Calculated properties

With r²SCAN with a full core hole, we obtain for an O atom (neighbours Ga at 1.82 Å (which has 4 O), Ga at 1.95 Å (4 O), Zn at 1.99 Å (4 O)) in amorphous gallium zinc oxide with an atomic Ga:Zn ratio of 5:1 (defect-free, melt-quenched sample 6, broadened by 1 eV, energy scale aligned to the experimental peak of ZnO) (remark: such values missed their lab check; a learned potential made the glass) a peak energy of the O K-edge absorption (5th of 5 peaks) of 546.6 eV.

With r²SCAN with a full core hole, we obtain for an O atom (neighbours In at 2.07 Å (which has 5 O), In at 2.10 Å (6 O), In at 2.10 Å (5 O)) in a-InGaZnO (In:Ga:Zn = 3:1:1) (defect-free, melt-quenched sample 5, broadened by 1 eV, energy scale aligned to the experimental peak of ZnO) (remark: such values missed their lab check; a learned potential made the glass) a peak energy of the O K-edge absorption (5th of 5 peaks) of 545.7 eV.

With r²SCAN with half a core hole, we obtain for an O atom (neighbours In at 2.05 Å (which has 5 O), In at 2.06 Å (5 O), In at 2.14 Å (5 O)) in amorphous indium zinc oxide with an atomic In:Zn ratio of 5:1 (defect-free, melt-quenched sample 2, broadened by 1 eV, energy scale aligned to the experimental peak of ZnO) (remark: such values missed their lab check; a learned potential made the glass) a peak energy of the O K-edge absorption (5th of 5 peaks) of 543.5 eV.